| crystal | symmetry | case | method | remark | result |
|---|---|---|---|---|---|
| Y2RhPd | P4/mmm | neutral Y vacancy, 32-atom cell, from the pure elements | DFT-PBEsol | doubtful | E_form 2.84 eV |
| Cu2LiNaRb2As2 | Pm, #6 | - | DFT (LDA) | - | electron effective mass 0.22 mₑ |
| ordered In0.875Ga0.125S | Cm, #8 | - | PET-OMat-S+D3(BJ) (machine-learned potential) | - | incompressibility 30 GPa |
| Ruddlesden-Popper dibarium stannate | I4/mmm, #139 | O-site C (next to 1 Sn), 25% C | mBJ | - | M_tot per cell 2 μB; maximum local spin moment 0.768 μB |